Computed values

Task: estimate the a search for surface states (r²SCAN) result for SrSi2O5 (Cmce).
Answer: calculated reach of filled surface states into the gap 0.01 eV